Computed values

AlCu4Ni7 (space group Pmmm, orthorhombic) by DFT (r2SCAN) -> energy of formation -0.1 eV per atom
BaSrC3 (space group C2/m) by DFT (r2SCAN) -> shear modulus 22 GPa, Young's modulus 58 GPa
Ge2N2Ti3 (space group P6_3/mmc, hexagonal) by DFT (r2SCAN) -> shear modulus 110 GPa, Young's modulus 275 GPa
full-Heusler Fe2TaAl (space group Fm-3m) by DFT (r2SCAN) -> energy of formation -0.3 eV per atom
Bi2Ti2O7 (space group Fd-3m) by r²SCAN+U -> shear modulus 82 GPa, Young's modulus 215 GPa
Cd4S5Zn(11-20) surface (space group R3m, rhombohedral) by DFT (r2SCAN) -> surface energy 0.4 J/m²
BaV(BO3)2 (space group R-3) by r²SCAN+U -> energy of formation -2.8 eV per atom
As2O5 (space group C2/c, monoclinic) by DFT (r2SCAN) -> density 4.79 g/cm³, energy above competing phases 80 meV/atom, cohesive energy 3.98 eV/atom [observed: As2O5 (P212121): cohesive energy = 4.32 eV per atom; As2O5 (amorphous): density = 4.32 g/cm³ (298 K)]